Calculated properties

[r²SCAN] CuAgSiSSe2 (space group P21): electron effective mass = 0.17 mₑ
[r²SCAN] Ti3MnO8 (space group Cm): E_f = -2.96 eV atom⁻¹
[LAK] ZrAlMoN3 (space group I4mm), sulfur at the nitrogen position (next to 4 Al, 1 Mo and 1 Zr), 16.7% S: density of electronic states g(E) within roughly 0.4 eV on either side of the Fermi level = 0.326 states/eV per atom
[DFT-LDA] CaAu2Al (space group Pnma), zinc at the aluminum position, 1 in 8 (remark: doubtful: it includes the strain energy of another functional's geometry): substitution energy = 0.62 eV
[r2SCAN+rVV10] W3Mo2S6Se4 (space group Cm), isolated sheet, 1 layer: ionisation energy = 5.75 eV
[HSE] Co2Pd2Ni5 (space group C2/m) (remark: doubtful: the cell isn't fully relaxed): density of electronic states g(E) within roughly 0.4 eV on either side of the Fermi level = 0.281 states/eV per atom, spin polarization around the Fermi energy = -24.72 %, largest local magnetic moment (spin contribution) = 2.194 μB
[MACE-MPA-0 (machine-learned potential)] ZrNb2Mo (space group P4/mmm), (110) surface, 9.1 Å film: E_surf = 1.98 J m⁻²
[r²SCAN] MgC2(100) surface (space group P42/mnm), 3.9 Å film: E_surf = 1.10 J m⁻²
[GGA-PBEsol] TaRh3(10-10) surface (space group P63/mmc), 9.5 Å film: E_surf = 2.96 J m⁻²
[MACE-MPA-0+D3(BJ) (machine-learned potential)] YLu3Zn4P4O4 (space group Pm): VRH shear modulus G = 55.21 GPa, aggregate Young's modulus Y (VRH) = 142.8 GPa, max. Γ phonon freq. (computed cell) = 472.9 cm-1, enthalpy of mixing ΔH_mix from the R-3m end members LuZnPO and YZnPO = -2.578 meV/atom, Poisson's ratio ν_H in the Hill approximation = 0.293, longitudinal wave velocity of the polycrystalline aggregate = 5.190 km s⁻¹
[GGA-PBEsol] Cs2LiFeCl6 (space group Fm-3m) (remark: not the ground state; without LO-TO splitting): highest Γ-point phonon frequency = 275 cm-1
[HISS] CaLa2Ag6 (space group P6/mmm), neutral silver self-interstitial, 27-atom cell: density of electronic states g(E) within roughly 0.4 eV on either side of the Fermi level = 0.528 states/eV per atom
[GGA-PBEsol] La2Fe2Al2C(010) surface (space group C2/m), 4.2 Å film: E_surf = 1.50 J m⁻²
[r²SCAN] Mg3SSe2(100) surface (space group Immm), 5.7 Å film: E_surf = 1.02 J m⁻²
[PBEsol+U] ErZn2 (space group Imma): density of electronic states g(E) within roughly 0.2 eV on either side of the Fermi level = 0.894 states/eV per atom, spin polarization around the Fermi energy = -32.71 %, largest local magnetic moment (spin contribution) = 3.020 μB
[r2SCAN+SOC] Zr3PtNiAuZn3 (space group P3), Sc substituting for Zr, 1 in 9: density of electronic states g(E) within roughly 0.4 eV on either side of the Fermi level = 0.567 states/eV per atom
[GGA-PBEsol] Rb2UO4 (space group I4/mmm): calculated E_gap = 1.94 eV
[r²SCAN] scheelite-type KRuO4(100) surface, 8.5 Å film: E_surf = 0.28 J m⁻²
[GGA-PBEsol] Si2CN4 (space group Aea2), manganese at the silicon position, 12.5% Mn (remark: doubtful: two programs disagree under PBEsol): largest local magnetic moment (spin contribution) = 2.169 μB
[HSE] Co5NiGa6(010) surface (space group Cmmm), 6.0 Å film: calculated E_gap = 0.00 eV
[GGA-PBEsol] Sn3Si2 (space group Imm2): V/N = 27.9 Å3/atom
[r2SCAN+rVV10] RuCoNi (space group C2/m), (100) surface, 20.9 Å film: density of electronic states g(E) within roughly 0.2 eV on either side of the Fermi level = 1.153 states/eV per atom, spin polarization around the Fermi energy = -8.44 %, largest local magnetic moment (spin contribution) = 2.054 μB
[r²SCAN] Hf2ZrAl (space group P4/mmm), neutral Hf-on-Zr antisite, 32-atom cell, from the pure elements: E_form = 0.07 eV
[HSE] Sn4S6SeTe (space group R3m), neutral tellurium self-interstitial, 24-atom cell: calculated HOMO-LUMO gap = 0.000 eV